Calculated properties

PBE+D3(BJ) run on CdZrO2Br2 (P4mm), at 2 GPa finished: effective mass of electrons = 0.38 m_0
DFT (PBEsol) run on 15R-ZnS (R3m), -3.6% uniaxial strain along [11-20] finished: effective mass of electrons = 0.17 m_0 [measured: unstrained ZnS (phase not stated): electron mass 0.28 m_e (at Γ)]
WC run on Bi2S3 (bismuth sulphide), sheet, biaxial in-plane strain ε = +2% finished: effective mass of electrons = 0.15 m_0
DFT (LDA) run on cubic caesium silver antimony chloride, +1% isotropic strain within the (110) plane (remark: doubtful) finished: effective mass of electrons = 0.34 m_0
PW91 run on LaScO3 (R-3c), on the lattice of LaLuO3 (remark: doubtful) finished: effective mass of electrons = 1.28 m_0
DFT (PBE) run on alpha-HAlO2 finished: effective mass of electrons = 0.40 m_0
DFT (PBE) run on tetragonal Ruddlesden-Popper Sr3Hf2O7 (I4/mmm) finished: effective mass of electrons = 0.51 m_0
DFT (PBE) run on ordered Ta0.5Nb0.5N (C2), -3.6% [100] uniaxial strain, lateral dimensions fixed (remark: doubtful) finished: effective mass of electrons = 0.47 m_0
DFT (PBEsol) run on W2MoO9 (Cmmm), uniaxially strained by +0.75% along [001] (remark: doubtful: the gap is so narrow that the bands may be inverted) finished: effective mass of electrons = 0.22 m_0
WC run on Mg3ZnO4 (Cmmm), -2.4% uniaxial strain along [010], other dimensions held finished: effective mass of electrons = 0.30 m_0
DFT (r2SCAN) run on Ba3ZrTi2O9 (Pmm2) finished: effective mass of electrons = 0.81 m_0
DFT (PBEsol) run on ordered Ge1.5Si1.5N4 (R3) finished: effective mass of electrons = 0.36 m_0